## OH adsorbed on N(CH3)2-precovered Mo(321) with 3.6 N(CH3)2 per nm², supercell area of 1.11 nm²
rev-vdW-DF2 results
shortest bond from adsorbate O to surface Mo: 2.10 Å
O-H bond length within the adsorbate: 0.98 Å